Calculated properties

atomic fluorine adsorbed on suspended monolayer 2H-WS2 subjected to 2% equibiaxial tension by hybrid DFT (HSE06) (remark: such sites, shapes and spins missed their lab check) => height of the F atom above the outermost atomic plane (q = 0) 1.70 Å, F Bader charge, charge state 0 -0.54 e, total spin moment, charge state -1 0.0 Bohr magnetons, separation between the F atom and its closest neighbour, S, for q = -1 2.48 Å, height of the F atom above the outermost atomic plane (q = -1) 1.67 Å, F Bader charge, charge state -1 -0.77 e